Calculated properties

When In6WO12 (R-3) is calculated with DD-RSH-CAM, the computed minimum direct band gap is 4.529 eV.

We ran PET-MAD-S 1.6+D3(BJ) (machine-learned potential) on C48H20I4 (P-1) and found that its K0 is 10 GPa.

We ran MS2 on Pd2PSb2Cl (P21) and found that its DOS within ~0.4 eV of EF is 0.297 states/eV per atom.

When VZrS2Se2 (P-3m1) (2 GPa) is calculated with LDA (VWN), the computed energy gap is 0.00 eV.